DFT results

Li7TaO6 in R3, +1% biaxial strain in the (10-10) plane, other dimensions held
functional: GGA-PBEsol
hole effective mass (harmonic mean over directions): 1.161 m0
energy relative to the unstrained structure: 0.947 meV atom⁻¹
⟨σ∥⟩ (tension positive): 2.298 GPa

C3H6MoN2O6 in P21/m, at 3 GPa
functional: HSE06 hybrid DFT
remark: doubtful
hole effective mass (harmonic mean over directions): 3.869 m0

Ag3BrI2 in Imm2
functional: GGA-PBEsol
hole effective mass (harmonic mean over directions): 0.400 m0
Hill shear modulus: 5.67 GPa
aggregate Young's modulus Y (VRH): 16.13 GPa
Hill-averaged Poisson ratio: 0.423
isotropic aggregate VP: 2.724 km/s

cubic O3W
functional: MN12-SX
remark: doubtful
hole effective mass (harmonic mean over directions): 1.594 m0

monoclinic Mg3Se2Te4Zn3 in Cm, No. 8, lattice fixed to that of Cd3Mg3Se2Te4
functional: GGA-PBEsol
hole effective mass (harmonic mean over directions): 0.293 m0

monoclinic Ga2MgS2Se2 in C2, No. 5, lattice fixed to that of MgAl2Se2S2
functional: r2SCAN meta-GGA
remark: doubtful
hole effective mass (harmonic mean over directions): 0.862 m0

triclinic C24H15F6O8NS8 in P-1, No. 2
functional: rVV10
remark: doubtful
hole effective mass (harmonic mean over directions): 1.792 m0

orthorhombic C5H3I2N in Fmm2, No. 42, P = 2 GPa
functional: r2SCAN+D3(BJ)
hole effective mass (harmonic mean over directions): 0.809 m0